Computed values

Q: What does HSE06 hybrid DFT give for the La-H pair (La_Al–H_i) in sapphire (alumina) (charge 0, spin 1/2, about C1 symmetry, nucleus: H with 2 Al at 1.90 to 2.02 Å, 6 O at 1.97 to 2.15 Å and 1 La at 2.82 Å, part of the defect and with the most spin) (remark: this charge is never the stable one)?
A: The A_iso(¹H) is 1404 MHz, the ¹H anisotropic hyperfine constant b (A∥ = a + 2b) is 7.20 MHz, the spin density integrated over the atom's Voronoi cell is 0.658 electrons, the s-projected spin magnetization within the atom's PAW sphere is 0.365 electrons and the PAW-sphere p spin population of the atom is 0.001 electrons.